When HfO10W2Zr (P1) is calculated with GGA-PBE, the mean electron mass is 1.28 m_e. When Ge3N8SiSn2 (Pm) is calculated with GGA-PBEsol, the mean electron mass is 0.23 m_e. When Cd2In2AlGaO8 (C2/m) is calculated with GGA-PBE, the mean electron mass is 0.18 m_e. When TiSi3C4 (P3m1) is calculated with AM05, the mean electron mass is 1.02 m_e. We ran RPBE on Al2LuO9Y3 (P31m) and found that its mean electron mass is 0.43 m_e. We ran r2SCAN+D3(BJ) on a two-dimensional crystal of SSeW (Cm) (2 monolayers) (remark: doubtful) and found that its mean electron mass is 0.32 m_e. When Bi3Cu4S8Sb (Pm) is calculated with GGA-PBEsol, the mean electron mass is 0.47 m_e. We ran GGA-PBE on a sheet of HfSSe (P3m1) (3 layers) and found that its mean electron mass is 0.39 m_e.